a mean-field microkinetic model on optB88-vdW//rev-vdW-DF2 (worse than guessing on published processes) run on thermal ALD of ruthenium films on Ru(0001) from RuH2(PF3)4, with N2O as the second reactant, doses: 10 Pa for 2 s then 100 Pa for 10 s, with 5 s purges (remark: this model missed its lab check; no growth of Ru, with solid RuO2 favoured; that may be false, as this functional puts deposition too far uphill; not yet steady) finished: net Ru growth per cycle (300 °C) = 0.00 atoms/nm²